Computed values

crystal, symmetry, system, functional, remark, result
Ga₂Sn₂Bi, "P4/mbm, No. 127", "(100) surface plane, 12.8 Å thick film", HSE, -, work function 4.04 eV
chalcopyrite AgAlS2, I-42d, "W substituting for Al, 1 in 10", GGA-PBEsol, -, ΔE_sub 4.33 eV
ScSb₃Se₃Te₃, "Cm, No. 8", "substitutional lead impurity at the antimony site (site 2 of 3), 1/9 substitution", r²SCAN+rVV10, doubtful, total spin moment per cell 0.388 μB; largest atomic spin magnetic moment 0.042 μB
NiHfAs₂, "Pnma, No. 62", -, r²SCAN+rVV10, -, formation energy per atom -0.73 eV atom⁻¹
Ag₂MnCr₂S₆, "C2/m, No. 12", "(010) surface plane, 5.1 Å thick film", r²SCAN+rVV10, doubtful: it includes the strain energy of another functional's geometry, surface energy per unit area 1.00 J/m2
BeAg₂SnSe₄, "I4̄, No. 82", "(100) surface plane, 14.7 Å thick film", PET-OMat-S (machine-learned potential), -, surface energy per unit area 0.55 J/m2
CaNiGa2, Cmcm, "(001) surface, 17.2 Å film", DFT-LDA, -, work function 4.28 eV
Mn2ZnO6, P-31m, -, GGA-PBEsol, -, lowest zone-center optical phonon frequency (negative if imaginary) 150.0 cm-1